First-principles data

crystal	space group	case	theory	remark	result
amorphous In-Ga-Zn-O (In:Ga:Zn = 2:3:1)	-	Ga atom (bonded to 4 O; 2.97 Å from the defect) at interstitial H (charge +1; as a hydroxyl; nearest metals Ga at 2.4 Å, In at 2.5 Å, Ga at 2.5 Å, Ga at 2.8 Å and Ga at 3.0 Å)	r2SCAN	not checked against measurements; a learned potential made the glass; includes a lasting rearrangement of the glass; without the cell's charged background, about 0.2 eV higher per unit of positive charge; with the core hole its sign may differ	initial-state Ga 1s core-level binding energy shift relative to the Ga average in the defect-free film -0.40 eV; initial-state gallium 1s core-electron binding energy minus that of the same atom without the defect 0.01 eV
the aqueous cleavage of the Zr-O bond of Zr(OH)F2-OZr(OH)3 (a cluster model of ZrO2) by F⁻	-	3 further explicit waters, etchant at 1 mol/L, an alternative to the lowest path found, a path on which the metal first binds the new group	PBE0-D3(BJ)/SMD//B3LYP-D4	this method missed its lab check; the metal has fewer neighbors than in many solids, so may react far more easily than its film; the metal may hold too few waters; ωB97M-V's barriers on metals are below measured ones; forms with a further bridge, which can be much lower, were left out	activation free energy at 25 °C (largest rise from the reactants or any earlier minimum) 58.2 kJ/mol
indium gallium zinc oxide	#160	magnesium incorporated on the indium sublattice (Mg_In), modeled as ordered, q = +1 defects at 1E20/cm³, no phonon scattering by electrons or holes	r2SCAN + T-matrix and Boltzmann transport	this method missed its lab check on dopants that give free carriers; the defect's scattering is probably a little low; the real, disordered material conducts heat much less well	⟨τph-def⁻¹⟩ at 0.5 THz (IFC perturbation only) 0.058 ns⁻¹
HfAl	Cmcm	C at a vacancy of Al near Al on Hf's site	r2SCAN	another form has nearly the same energy	Ω_rel (supercell size: 192 sites) -4.8 Å^3; d_min(defect–Al) 2.08 Å
CHNC* on Pt(111)	-	-	rev-vdW-DF2	-	nearest-neighbour C_ads–Pt_surf distance 1.99 Å; max. C-N bond length (adsorbate) 1.36 Å; C–H bond length in the adsorbate 1.10 Å
zinc-blende GaAs	F-43m	N on As's site next to Sn on Ga's site, charge -1, atom: N with 3 Ga at 1.93 to 1.94 Å, part of the defect	r2SCAN ΔSCF	such values missed their lab check; one k-point can split like atoms by about 0.3 eV	N 1s core-level shift with respect to N_As in the 0 charge state -1.68 eV; initial-state contribution to the N 1s core-level shift relative to substitutional N on the As site in charge state 0 -1.74 eV; final-state screening term in ΔEB(N 1s) relative to N_As(q = 0) 0.06 eV
sinoite (disilicon dinitride oxide)	-	manganese incorporated on the silicon sublattice (Mn_Si), total magnetization (μB): 2 for q = +1, 3 for q = 0	DD-r2SCAN + one-dimensional multiphonon theory with HSE06 coupling	such values missed their lab check badly, and real capture can be far faster	direct nonradiative multiphonon hole capture cross section at T = 300 K, initial charge state 0 5.5e-16 cm²
phosphosilicate glass with one P to eight Si (modelled as Si32P4O74)	-	reaction Si-O + CH3OH → Si-OCH3 + H-O of one molecule with one Si-O bond, at one 1.63 Å bond picked for a low transition state, with the attacked Si bonded to 4 O, and the leaving O to 1 P and 1 Si at an angle of 155° to the bond	transition-state theory on r2SCAN+rVV10	not checked against measurements; the glass is a bond-switching model; rough, as the saddle's unstable mode wasn't resolved; no tunnelling or back reaction	base-10 logarithm of the ZPE-inclusive rate prefactor in s⁻¹ at 25 °C 13.5; log10(k/s⁻¹) at 400 °C, with the molecule already next to the bond 7.7; log10(r/s⁻¹) for the per-bond rate r at 400 °C and an equilibrium gas pressure of 1 bar 1.3; base-10 logarithm of the ZPE-inclusive rate prefactor in s⁻¹ at 400 °C 13.2; log10(k/s⁻¹) at 900 °C, with the molecule already next to the bond 10.0; log10(r/s⁻¹) for the per-bond rate r at 900 °C and an equilibrium gas pressure of 1 bar 2.3
Al(C2H5)(EtCp) adsorbed on Al/Ru-terminated RuAl(110)	-	-	optB88-vdW//rev-vdW-DF2	the same calculation in rev-vdW-DF2 missed its lab check; an adsorbate's ring lies on the surface, and has nearly left its metal; some starts fell apart, so it may be short-lived	ΔEf (vs. Al(s), CH4(g), H2(g)) 5.39 eV
amorphous Ga-Zn oxide (Ga:Zn = 1:1)	-	Ga atom (with a share of the trapped electrons; neighbours O at 1.82 and 1.89 Å; nearest metal Ga at 2.43 Å; 1.2 Å from the defect) at an O vacancy (charge 0; the missing O was bonded to 2 Ga and 1 Zn; nearest metals Ga at 1.2 Å, Ga at 1.7 Å, Zn at 2.7 Å, Ga at 3.1 Å and Zn at 3.3 Å)	LAK ΔSCF on r2SCAN geometries	not checked against measurements; a learned potential made the glass	Ga 2p binding energy relative to the average for gallium in the defect-free film 0.18 eV
clean Cu(100)	-	ordered monolayer of the carboxylic acid C8H8O2 (R-COOH → RCOO* + ½ H2, R = benzyl), packing density 5.26 molecules/nm², 2 per supercell	r2SCAN+rVV10 on rev-vdW-DF2 geometries	this kind of calculation missed its lab check; such changes were mostly too negative	Φ_coated − Φ_uncoated -0.64 eV
initially unpassivated 4H-SiC(11-20) with 18.6 nm⁻² adsorbed F	-	removal of one surface atom as SiF4(g), 1.07 nm² supercell	rev-vdW-DF2//r2SCAN+rVV10	not checked against measurements; a rebuilt layer, which a real surface needn't reach; an upper bound	lowest-energy removal cost among the sites examined, any ligands taken off the surface 1.01 eV
an O vacancy with added H near the interface of amorphous SiO2 on amorphous InGaZnO4 (model 2)	-	5.7 Å into the amorphous SiO2 from interface 1	HSE06	one site in one model; a nearby site is lower; a lower state of another sort isn't counted; not checked against measurements	H binding energy at fixed charge state q = 0 (free-atom reference, positive = bound) 1.10 eV; binding energy with respect to atomic H (positive = exothermic binding) at EF = EC of amorphous InGaZnO4 1.68 eV
amorphous indium zinc oxide with an atomic In:Zn ratio of 1:1	-	In atom (with a share of the trapped electrons; neighbours O at 2.10, 2.16, 2.24 and 2.61 Å; H at 2.42 Å; nearest metal Zn at 2.63 Å; 1.6 Å from the defect) at an O vacancy with one H 2.0 Å away (charge -1; as H on metal; the missing O was bonded to 1 In and 3 Zn; the metals nearest to the vacant site are In at 1.6 Å, Zn at 1.9 Å, Zn at 2.1 Å, Zn at 2.6 Å and Zn at 3.3 Å)	r2SCAN ΔSCF	not checked against measurements; a learned potential made the glass; it may ionize in a larger cell; metals trap two of the electrons, and in HSE06 such forms are almost never as stable as charge +1; without the cell's charged background, about 0.2 eV higher per unit of positive charge	In 3d binding energy relative to the average for indium in the defect-free film -0.61 eV
reaction Cu(acac) + CH3CH2I → Cu(C2H5)(acac)I in the gas phase	-	acac: acetylacetonate	transition-state theory with Eckart tunneling on PBE0-D3(BJ)//ωB97X-D3(BJ)	the same calculation in ωB97M-V missed its lab check on rates; overstated, as the saddle lies below the reactants; may be far slower at low pressure; backside and radical paths weren't searched	log10 of the high-pressure-limit rate constant (cm³ molecule⁻¹ s⁻¹) at 100 °C -9.9; log10 of the high-pressure-limit rate constant (cm³ molecule⁻¹ s⁻¹) at 200 °C -10.7; log10 of the high-pressure-limit rate constant (cm³ molecule⁻¹ s⁻¹) at 300 °C -11.3; log10 of the high-pressure-limit rate constant (cm³ molecule⁻¹ s⁻¹) at 400 °C -11.8
TiTaN2	#141	antimony incorporated on the nitrogen sublattice (Sb_N), atomically ordered alloy	RPBE on r2SCAN geometries	not checked against measurements	solution energy of Sb relative to bulk Sb and N2 9.17 eV